{"compound": "NaZnAuO2", "space_group": "P4/nmm, tetragonal", "method": "HSE06", "ΔHf [eV atom⁻¹]": -0.8}
{"compound": "InGe2I4Cl", "space_group": "Fmm2", "method": "r²SCAN+rVV10", "ΔHf [eV atom⁻¹]": -0.4}
{"compound": "BiBO3", "space_group": "R3m, rhombohedral", "method": "r²SCAN+rVV10", "ΔHf [eV atom⁻¹]": -2.0}
{"compound": "Eu3PI3", "space_group": "P21/m", "method": "r²SCAN+rVV10", "ΔHf [eV atom⁻¹]": -1.8}
{"compound": "Mn3SbO6", "space_group": "R3, rhombohedral", "method": "r²SCAN+U", "ΔHf [eV atom⁻¹]": -1.9}
{"compound": "LiCo(CN2)2", "space_group": "Pnnm, orthorhombic", "method": "r²SCAN", "ΔHf [eV atom⁻¹]": -0.2}
{"compound": "N2S3O", "space_group": "Cc", "method": "r²SCAN+D4", "ΔHf [eV atom⁻¹]": 0.1}
{"compound": "La2MnH7", "space_group": "R-3m, rhombohedral", "method": "r²SCAN", "ΔHf [eV atom⁻¹]": -0.5}
{"compound": "Mg3Pt5O12", "space_group": "Pmmm, orthorhombic", "system": "spin-unpolarized", "method": "r²SCAN", "ΔHf [eV atom⁻¹]": -1.3}
{"compound": "V2CN", "space_group": "R-3m", "method": "PBE", "ΔHf [eV atom⁻¹]": -0.7}
{"compound": "Eu2PF2", "space_group": "P-3m1, trigonal", "method": "PBE", "ΔHf [eV atom⁻¹]": -2.7}
{"compound": "RbCrCl3", "space_group": "Cmcm, orthorhombic", "method": "r²SCANh", "ΔHf [eV atom⁻¹]": -1.9}
{"compound": "Mn2SiO4", "space_group": "Fddd, orthorhombic", "method": "HSE06", "ΔHf [eV atom⁻¹]": -2.4, "experiment": "Mn2SiO4 (orthorhombic, Pnma): formation enthalpy = -1730.9 kJ/mol (298 K)"}
{"compound": "MgMnSe2", "space_group": "I-42d, tetragonal", "method": "LDA", "ΔHf [eV atom⁻¹]": -0.6}
{"compound": "CaMn3O6", "space_group": "R3, rhombohedral", "method": "r²SCAN", "ΔHf [eV atom⁻¹]": -2.3}
{"compound": "PrIrPtB", "space_group": "P3212, trigonal", "system": "spin-unpolarized", "method": "PBE", "ΔHf [eV atom⁻¹]": -0.7}